Calculated properties

Formula; Symmetry; Case; Functional; Remark; Result
As1 Sb3 Sn2 Zn2; C2; 300 K; r2SCAN+rVV10; -; "median mean free path Λ of thermal energy carriers 200 nm; median heat-carrier speed 2.1 km/s; thermal-conductivity-weighted median phonon lifetime 93 ps"
Ca2 P2 Se6; P21/c; -; r2SCAN meta-GGA; -; "calcium phonon band centre 137 1/cm; phosphorus phonon band centre 387 1/cm; selenium phonon band centre 133 1/cm"
Ge2 Pt1 Y1; Immm; -; r2SCAN + spin-orbit coupling; The undoped crystal's own electrons and holes change the coefficient by 10 μV/K or more up to 10²¹ per cm³ at 300 K, up to 10²¹ at 600 K and up to 10²¹ at 900 K, and the second set's often at heavier doping and lower temperature too. Those values hang on the overlap, and on giving electrons and holes the same relaxation time. HSE06 gives these bands no gap; "Seebeck tensor component Scc at 300 K without doping -7 uV/K; Seebeck tensor component Scc at 600 K without doping -9 uV/K; Seebeck tensor component Scc at 900 K without doping -8 uV/K"
P2 Rh2 Sr1; I4/mmm; -; r2SCAN meta-GGA; -; average volume per atom 18 Å^3/atom
Mo2 O8 Sc1 Tl1; P-3m1; -; r2SCAN meta-GGA; has imaginary modes; "most imaginary phonon frequency -18 1/cm; maximum phonon wavenumber 986 1/cm"
Ba1 Co2 F6; P-31m; -; r2SCAN+U; -; calculated Eg^dir 3.99 eV
NaBrO2·3H2O; P-1; -; r2SCAN+rVV10; -; "Na RMS displacement per axis at 298 K 0.152 Å; H RMS displacement per axis at 298 K 0.198 Å; Br RMS displacement per axis at 298 K 0.194 Å; O RMS displacement per axis at 298 K 0.171 Å"
Ba6 Hf1 O8; Fm-3m; p-type carriers; HSE06 + spin-orbit coupling; -; "largest ratio of power factor to scattering time at 300 K 26 ×10¹⁰ W/(m K² s); largest ratio of power factor to scattering time at 600 K 44 ×10¹⁰ W/(m K² s); largest ratio of power factor to scattering time at 900 K 50 ×10¹⁰ W/(m K² s)"
SiTe2; I-42d; at 300 K; r2SCAN+rVV10; -; "3rd-order/2nd-order force ratio in percent for thermal displacements with classical statistics 17; percentage contribution of four-phonon processes to the scattering of heat-carrying phonons 9; coherence contribution to lattice thermal conductivity in percent 2"
Ba2AlSbSe5; Cmc21; -; r2SCAN and r2SCAN+rVV10; signs depend on the cell's orientation; "ionic part of the EO coefficient r51 -62.4 pm/V; ionic part of the EO coefficient r23 -2.79 pm/V; ionic part of the EO coefficient r33 -1.40 pm/V; ionic part of the EO coefficient r13 -0.97 pm/V; ionic part of the EO coefficient r42 0.64 pm/V"
ZnInGaSe4; I-4; electrons; HSE06 + spin-orbit coupling; -; "Seebeck coefficient α for a doping density of 1e+18/cm³ at 600 K -349 uV/K; Seebeck coefficient α for a doping density of 1e+19/cm³ at 600 K -167 uV/K; Seebeck coefficient α for a doping density of 1e+20/cm³ at 600 K -52 uV/K"
orthorhombic NaOH; -; p-type carriers; HSE06 + spin-orbit coupling; -; "Seebeck coefficient α for a doping density of 1e+18/cm³ at 900 K 874 uV/K; Seebeck coefficient α for a doping density of 1e+19/cm³ at 900 K 676 uV/K; Seebeck coefficient α for a doping density of 1e+20/cm³ at 900 K 478 uV/K; Seebeck coefficient α for a doping density of 1e+21/cm³ at 900 K 283 uV/K"
In1 N1 O1 Zn1; Pmc21; electron carriers; HSE06 + spin-orbit coupling; -; "Seebeck coefficient α for a doping density of 1e+18/cm³ at 300 K -239 uV/K; Seebeck coefficient α for a doping density of 1e+19/cm³ at 300 K -86 uV/K; Seebeck coefficient α for a doping density of 1e+20/cm³ at 300 K -24 uV/K"
Li1 Rb1 Se1; P4/nmm; -; r2SCAN+rVV10; -; "E_hull 0.0 meV per atom; atomisation energy per atom 3.11 eV per atom; ρ_calc 3.65 g/cc"
Ge7 P12 Sr1; R-3; 300 K; r2SCAN meta-GGA; -; "κ_lat 0.93 W m⁻¹ K⁻¹; isotopically pure κph 0.95 W m⁻¹ K⁻¹; κ_lat (grain size 100 nm) 0.88 W m⁻¹ K⁻¹; lattice thermal diffusivity αL 0.55 mm²/s; isochoric heat capacity per unit volume 1.69 MJ/(m³ K); specific-heat-weighted anharmonic phonon linewidth in percent of frequency 4.6"
MgAgSb; F-43m; holes; r2SCAN + spin-orbit coupling; The undoped crystal's own electrons and holes change the coefficient by 10 μV/K or more up to 10²¹ per cm³ at 300 K, up to 10²¹ at 600 K and up to 10²¹ at 900 K, and the second set's often at heavier doping and lower temperature too. Those values hang on the overlap, and on giving electrons and holes the same relaxation time. r2SCAN can close a real gap. HSE06 gives these bands no gap; "largest ratio of power factor to scattering time at 300 K 0.70 ×10¹⁰ W/(m K² s); largest ratio of power factor to scattering time at 600 K 3.0 ×10¹⁰ W/(m K² s); largest ratio of power factor to scattering time at 900 K 6.9 ×10¹⁰ W/(m K² s)"